{"compound": "NaAu", "space_group": "Fm-3m", "method": "r²SCAN", "magnetic moment per atom [μB per atom]": 0.0}
{"compound": "ScAsS3", "space_group": "P21/m, #11", "method": "r²SCAN", "magnetic moment per atom [μB per atom]": 0.0}
{"compound": "Ba2Y2ZrTiN6", "space_group": "C2", "method": "HSEsol", "magnetic moment per atom [μB per atom]": 0.0}
{"compound": "Au3RbS2", "space_group": "P-3m1, #164", "method": "r²SCAN", "magnetic moment per atom [μB per atom]": 0.0}